Crystal, Space group, System, Theory, Remark, Electron effective mass [m_e]
K3RbNa2Ir2Br12, Cm, -, r2SCAN, doubtful, 0.93
Al2AsSb, Fdd2, -, r2SCAN, doubtful, 0.33
Hf2PtS3Se3, Cm, -, rVV10, doubtful, 1.05
BeCMg, F-43m, -, HSE06, -, 0.28
Ag2GeMgSe4, I-4, -, optB86b-vdW, -, 0.08
SbScSe3, R3m, -, r²SCAN+D3(BJ), doubtful, 0.73
Hg2Zn2S3Se, Cm, -, TM, -, 0.08
AgCrP2S6 (silver chromium thiophosphate), P2/c, "two-dimensional structure, 2 layers", HSE06, not the ground state, 1.00
BaCa3Zr2Ti2O12, R3m, -, PBEsol, -, 1.05
In4Al2P3Sb2As, R3, -, MS0, doubtful: the gap is so narrow that the bands may be inverted, 0.09
Hf2S5SeTi, Cm, -, LDA, doubtful: the gap is so narrow that the bands may be inverted, 0.60
Janus SSeSn, -, "two-dimensional structure, 2 layers", r²SCAN+D3(BJ), -, 0.35
BaSrMgS2Br2, Cmcm, -, AM05, -, 0.53
AsH2K2P, P1, -, PBEsol, -, 0.46
Al2Cu4GaInS8, Amm2, -, SCAN, -, 0.22
ClI2Li3, Imm2, -, r2SCAN, -, 0.41
Cs2PdSeTe, Pmc2_1, -, vdW-DF3-opt1, -, 0.69
HgMg2SeTe4Zn2, Cm, -, PBEsol, doubtful: the gap is so narrow that the bands may be inverted, 0.06
Be6S5Se, P31m, -, sX-LDA, -, 0.51
ZnCN2, R-3m, -, r2SCAN, -, 0.67
Cl3HMn, P-1, -, r2SCAN, not the ground state; doubtful, 1.59
Co3IrNb4Pb4, P-43m, -, HSE06, -, 0.69
Ba2HfO12Pb2Zr3, P-4m2, -, HSE06, -, 0.37
CaO3Pd, Cmcm, -, PBEsol, -, 0.96